Calculated properties

Calculations on HF2⁻ attack, with NH4⁺, on the Si-Si bond of SiF2-Si in water, at an edge site of a ten-atom Si cluster capped with H that models a Si(100) surface (3 further explicit waters, etchant at 1 mol/L, its parts already together, associative path) with ωB97M-V/SMD//B3LYP-D4 (remark: this method missed its lab check; no saddle was found, so a constrained structure stands in for it) yield a Gibbs free energy ΔG at 25 °C of the second transition state, in which the Si–Si bond breaks, referenced to infinitely separated reactants of 43.5 kJ/mol.

Calculations on rupture of the Zr–O bond of Zr(OH)3-OZr(OH)3 (a molecular model of ZrO2) on attack by acetic acid in water (3 further explicit waters, etchant at 1 mol/L, a path on which the metal first binds the new group) with r²SCAN-D4/SMD//B3LYP-D4 (remark: this method missed its lab check; in ωB97M-V/SMD it lies below a neighboring minimum, so is no barrier from that side; includes the metal's uptake of water; the metal may hold too few waters; forms with a further bridge, which can be much lower, were left out) yield a ΔG of TS2 vs. separated reactants (H transfer, 25 °C) of -90.0 kJ/mol.

With ωB97M-V/SMD//B3LYP-D4, we obtain for aqueous-phase Si–N bond scission by F⁻/NH4⁺ in the SiN_x model cluster Si(NHSiH3)2(NH2)-NHSiH3 (3 further explicit waters, etchant at 1 mol/L, its parts already together, associative path) (remark: this method missed its lab check; in ωB97M-V/SMD it lies below a neighboring minimum, so is no barrier from that side) a ΔG of TS2 vs. separated reactants (H transfer, 25 °C) of 32.8 kJ/mol.

With PBE0-D3(BJ)/SMD//B3LYP-D4, we obtain for B–O bond breaking by HF2⁻(aq) in the B(OH)2-OSi(OH)3 cluster model of borosilicate glass (6 further explicit waters, etchant at 1 mol/L, associative path) (remark: this method missed its lab check; in ωB97M-V/SMD it lies below a neighboring minimum, so is no barrier from that side) a ΔG of TS2 vs. separated reactants (H transfer, 25 °C) of 14.7 kJ/mol.

Calculations on the aqueous cleavage of the Si-N bond of SiF3-NHBH2 (a cluster model of SiBN) by HF2⁻ (3 further explicit waters, etchant at 1 mol/L, associative path) with ωB97M-V/SMD//B3LYP-D4 (remark: this method missed its lab check; in ωB97M-V/SMD it lies below a neighboring minimum, so is no barrier from that side) yield a ΔG of TS2 vs. separated reactants (H transfer, 25 °C) of 27.5 kJ/mol and a Gibbs energy of the third transition state relative to the separated reactants (Si-O forms and Si-N breaks, 25 °C) of 17.6 kJ/mol.

With LC-ωPBE-D3(BJ)/SMD//B3LYP-D4, we obtain for the oxidation of the Ge–Si bond in Ge(OSiH3)2(SiH3)-SiH3 (a cluster model of native-oxide-covered SiGe) by aqueous H2O2 (3 further explicit waters, etchant at 1 mol/L, multistep oxidation) (remark: this method missed its lab check; no saddle was found, so a constrained structure stands in for it; in ωB97M-V/SMD it lies below a neighboring minimum, so is no barrier from that side) a Gibbs energy of the Ge–Si cleavage transition state (TS2) at 25 °C measured from the reactants at infinite separation of 81.6 kJ/mol.

With r²SCAN-D4/SMD//B3LYP-D4, we obtain for the breaking of the silicon–silicon bond in Si(SiH3)(SnH3)(OH)-SiH3 (a molecular model of SiGeSn) by the HF2⁻ ion in water (3 further explicit waters, etchant at 1 mol/L, associative path) (remark: this method missed its lab check; no saddle was found, so a constrained structure stands in for it) a Gibbs free energy ΔG at 25 °C of the second transition state, in which the Si–Si bond breaks, referenced to infinitely separated reactants of 70.3 kJ/mol.

Calculations on aqueous HF/HCl etching of the B–O bond of BF2-OSi(OH)3 (borosilicate glass cluster model) (3 further explicit waters, etchant at 1 mol/L, its parts already together, associative path) with ωB97M-V/SMD//B3LYP-D4 (remark: this method missed its lab check; in ωB97M-V/SMD it lies below a neighboring minimum, so is no barrier from that side) yield a ΔG of TS2 vs. separated reactants (H transfer, 25 °C) of -31.1 kJ/mol.

With PBE0-D3(BJ)/SMD//B3LYP-D4, we obtain for the aqueous cleavage of the Sn-O bond of Sn(CH3)2(OH)-OSn(OH)2CH3 (a cluster model of a tin-oxo resist) by F⁻ (3 further explicit waters, etchant at 1 mol/L, a path on which the metal first binds the new group) (remark: this method missed its lab check; no saddle was found, so a constrained structure stands in for it; includes the metal's uptake of water; the metal may hold too few waters; forms with a further bridge, which can be much lower, were left out) a Gibbs energy of the Sn–O cleavage transition state (TS2) at 25 °C measured from the reactants at infinite separation of 31.2 kJ/mol.